Computed values

Compound; Space group; Case; Functional; Remark; Surface energy σ [J m-2]
Ti7Rh; Immm; (100) surface, 6.1 Å film; vdW-DF3-opt2; doubtful: it includes the strain energy of another functional's geometry; 2.19